First-principles data

1. SnSi$_{2}$Ge$_{3}$ [Imm2, #44]: PBE0@PBE theoretical band gap 1.5 eV
2. (0 1 0) InI surface [Cmcm, #63], t$_{film}$ = 18.7 Å: PBE0@PBE theoretical band gap 2.2 eV
3. HfZr2Ti5N4 [Amm2]: LDA theoretical band gap 0.0 eV
4. cubic BaTiO$_{3}$ [Pm$\bar{3}$m, #221]: PBE theoretical band gap 1.7 eV; vs observed: band gap = 3.41 eV (thermal gap from high-temperature equilibrium conductivity (above 600 C), conductivity minimum vs PO2)
5. Mg$_{2}$Hg$_{2}$Se$_{2}$TeS [Pm, #6]: HSE06@PBE theoretical band gap 0.8 eV
6. Hf$_{3}$ZnCo$_{2}$Ga$_{3}$ [P$\bar{6}$, #174]: MS2 theoretical band gap 0.0 eV
7. (11$\bar{2}$0) PbSnSSe surface [R3m, #160], t$_{film}$ = 6.3 Å: HSE06 theoretical band gap 0.6 eV
8. (10$\bar{1}$0) layered hexagonal AlN surface, t$_{film}$ = 14.3 Å: WC theoretical band gap 1.8 eV; vs observed: AlN (phase not stated): band gap = 6.08 eV (2 K, strain-free, from free exciton energies)
9. (0001) α-quartz GeO$_{2}$ surface, t$_{film}$ = 11.5 Å: r2SCAN theoretical band gap 3.9 eV; vs observed: bulk GeO2 (hexagonal, quartz type, P3121): band gap = 6.6 eV
10. Ta$_{5}$W$_{3}$ [Im$\bar{3}$m, #229]: LDA theoretical band gap 0.0 eV
11. α-SnSe: HSE06@PBE theoretical band gap 1.0 eV; vs observed: band gap = 0.9 eV (Pnma, indirect)
12. (0 1 0) Ga$_{3}$As$_{2}$Sb surface [Imm2, #44], t$_{film}$ = 12.3 Å: PBEsol theoretical band gap 0.5 eV